Calculated properties

Task: estimate the EAM (force field) result for a Ni3Co2Fe(110) slab (P4mm, no. 99) (3.5 Å thin film).
Answer: surface energy per unit area 1.93 J/m^2

Task: estimate the PBE result for a PdPtTe4(001) slab (P21/c, no. 14) (13.3 Å thin film) (remark: doubtful: it includes the strain energy of another functional's geometry).
Answer: surface energy per unit area 0.15 J/m^2